Calculated properties

Formula & Case & Method & Result \\
\hline
gaseous GeH2(GeH3)⁻ & singlet, anion of: (germyl)dihydridogermanium & ωB97X-D3(BJ) & Hirshfeld charge at the Ge center -0.34 e; Hirshfeld charge on each terminal H atom bonded to the central Ge -0.14 e; Hirshfeld charge on the germyl ligand -0.37 e \\
gaseous Ge2H6⁺ & doublet, cation of: digermane & ωB97X-D3(BJ) & Hirshfeld charge at the Ge center 0.46 e; Hirshfeld charge on each terminal H atom bonded to the central Ge 0.01 e; Hirshfeld charge on the germyl ligand 0.50 e; Hirshfeld spin population on the central Ge atom 0.42; Hirshfeld ρs per terminal H at the central Ge 0.03; Hirshfeld spin population on the germyl ligand 0.50 \\